First-principles data

ωB97X-D3(BJ) predicts that gaseous TeCl(NMe2)⁺ (doublet, cation of: chloro(dimethylamido)tellurium) has a zero-point energy of 2.270 eV.
ωB97X-D3(BJ) gives gaseous InEt⁺ (doublet, cation of: ethylindium) a zero-point energy of 1.706 eV, a lowest harmonic wavenumber of 123 cm-1 and a highest harmonic wavenumber of 3206 cm-1.
ωB97X-D3(BJ) predicts that gaseous Ir(EtCp)(C2H4)⁺ (doublet, cation of: (ethylcyclopentadienyl)(ethylene)iridium) has a zero-point energy of 5.340 eV.
ωB97X-D3(BJ) gives gaseous Mo(C2H4)(CO)4 (name: tetracarbonyl(ethylene)molybdenum) a zero-point energy of 2.386 eV.
ωB97X-D3(BJ) gives gaseous PO2Cl⁻ (doublet, anion of: chlorodioxophosphorus) a zero-point energy of 0.234 eV.
ωB97X-D3(BJ) predicts that gaseous BMe(NEtMe) (name: (ethylmethylamido)(methyl)boron) has a zero-point energy of 4.123 eV.
ωB97X-D3(BJ) predicts that gaseous GaMe2(OSiH3) (name: dimethyl(siloxo)gallium) has a zero-point energy of 2.763 eV.
ωB97X-D3(BJ) predicts that gaseous In(OAc)2⁺ (singlet, cation of: bis(acetato)indium) has a zero-point energy of 2.820 eV.
ωB97X-D3(BJ) predicts that gaseous FCN⁻ (doublet, anion of: cyanogen fluoride) has a zero-point energy of 0.170 eV.
ωB97X-D3(BJ) predicts that gaseous WCl3(OH) (name: trichloro(hydroxo)tungsten) has a zero-point energy of 0.452 eV, a lowest harmonic wavenumber of 60 cm-1 and a highest harmonic wavenumber of 3840 cm-1.
ωB97X-D3(BJ) gives gaseous SnMe3Et⁺ (doublet, cation of: ethyltrimethyltin) a zero-point energy of 4.673 eV.
ωB97X-D3(BJ) predicts that gaseous NbO2Cl⁺ (doublet, cation of: chlorodioxoniobium) has a zero-point energy of 0.174 eV.
ωB97X-D3(BJ) gives gaseous SiHF2I (name: difluoroiodosilane) a zero-point energy of 0.435 eV, a lowest harmonic wavenumber of 182 cm-1 and a highest harmonic wavenumber of 2342 cm-1.
ωB97X-D3(BJ) predicts that gaseous Ta(SH)2⁻ (triplet, anion of: bis(sulfanyl)tantalum) (remark: a ground state's spin is unsure) has a zero-point energy of 0.433 eV, a lowest harmonic wavenumber of 68 cm-1 and a highest harmonic wavenumber of 2448 cm-1.
ωB97X-D3(BJ) gives gaseous InCl(OH)⁻ (singlet, anion of: chloro(hydroxo)indium) a zero-point energy of 0.360 eV.
ωB97X-D3(BJ) predicts that gaseous ZrCl3(OiPr)⁺ (doublet, cation of: trichloro(isopropoxo)zirconium) has a zero-point energy of 2.698 eV.
ωB97X-D3(BJ) predicts that gaseous InH(OH)2⁺ (doublet, rearranged, cation of: hydridodihydroxoindium) has a zero-point energy of 1.009 eV, a lowest harmonic wavenumber of 109 cm-1 and a highest harmonic wavenumber of 3876 cm-1.
ωB97X-D3(BJ) predicts that gaseous Zr(SiH3)Cl3⁻ (doublet, anion of: trichloro(silyl)zirconium) has a zero-point energy of 0.722 eV, a lowest harmonic wavenumber of 45 cm-1 and a highest harmonic wavenumber of 2116 cm-1.
ωB97X-D3(BJ) predicts that gaseous SMe⁺ (triplet, cation of: methanethiyl radical) has a zero-point energy of 0.968 eV, a lowest harmonic wavenumber of 784 cm-1 and a highest harmonic wavenumber of 3081 cm-1.
ωB97X-D3(BJ) predicts that gaseous Si(CF3)Cl⁺ (doublet, cation of: chloro(trifluoromethyl)silicon) has a zero-point energy of 0.426 eV, a lowest harmonic wavenumber of 32 cm-1 and a highest harmonic wavenumber of 1306 cm-1.
ωB97X-D3(BJ) predicts that gaseous NiCpF⁻ (doublet, anion of: (cyclopentadienyl)fluoronickel) has a zero-point energy of 2.274 eV.
ωB97X-D3(BJ) predicts that gaseous RuS2 (name: ruthenium disulfide) (remark: a ground state's spin is unsure) has a zero-point energy of 0.081 eV.
ωB97X-D3(BJ) predicts that gaseous Sn(tBu)(NMe2)2⁻ (singlet, anion of: (tert-butyl)bis(dimethylamido)tin) has a zero-point energy of 7.674 eV.
ωB97X-D3(BJ) predicts that gaseous InMeF⁻ (singlet, anion of: fluoro(methyl)indium) has a zero-point energy of 0.939 eV, a lowest harmonic wavenumber of 47 cm-1 and a highest harmonic wavenumber of 3080 cm-1.